diamond cubic Si (Fd-3m), S on Si's site next to Se on Si's site, charge +1, spin 1/2, about C3v symmetry, nucleus: Se with 3 Si at 2.41 Å, part of the defect, 4.19 Å from the atom with the most spin by r2SCAN on HSE06 geometries (remark: probably depends on the cell's size; sensitive to the k-mesh; the isotropic part lacks core polarization; in a test radical the isotropic part was over 25% off the all-electron value) => ⁷⁷Se isotropic hyperfine constant a_iso 498 MHz, uniaxial hyperfine parameter (A∥ − A_iso)/2 of selenium-77 6.70 MHz